First-principles data

Q: What does optB88-vdW//rev-vdW-DF2 give for the loss of one H atom from adsorbed CNH2 to the Ir(111) surface, leaving CNH* and H* (remark: not checked against measurements)?
A: The ΔrE for separately adsorbed species is 0.40 eV.

Q: What does rev-vdW-DF2//r²SCAN+rVV10 give for the reaction HfCl4 → HfCl3* + Cl* at a full inhibitor layer of benzenethiol (bound by PhSH → C6H5* + S* + ½ H2; 1.9 per nm²) on bare Ru(0001) surface (A = 1.57 nm² per cell) (remark: not checked against measurements; the inhibitors move aside, over an unknown barrier)?
A: The ΔE, separated reactants → adsorbed products is -0.48 eV.

Task: estimate the rev-vdW-DF2//r²SCAN+rVV10 result for the reaction OH* + tBuCOOH → O2CtBu* + H2O (tBuCOOH = pivalic acid) on amorphous SiO2 with 4.1 OH/nm² (A = 1.45 nm² per cell) (remark: not checked against measurements; one patch of a glass that a learned potential made; the slab has a lower form).
Answer: ΔE, separated reactants → adsorbed products -0.36 eV, reaction energy including product desorption, relative to the separated reactants -0.07 eV and by-product desorption energy 0.28 eV

Q: What does optB88-vdW//r²SCAN+rVV10 give for the reaction MoO2Br2 → MoO2Br2* (between the inhibitors) at a full inhibitor layer of bis(dimethylamino)dimethylsilane (bound by SiMe2(NMe2)2 → SiC6H17N2* + ½ H2; 2.0 per nm²) on bare Mo(110) surface (A = 1.54 nm² per cell) (remark: not checked against measurements; the inhibitors move aside, over an unknown barrier)?
A: The ΔE, separated reactants → adsorbed products is -4.14 eV.

Q: What does r²SCAN+rVV10//rev-vdW-DF2 give for the reaction BH2Cl* → BHCl* + H* on Rh(211) (remark: not checked against measurements; the slab's lower magnetic state isn't used)?
A: The ΔrE for separately adsorbed species is -0.44 eV.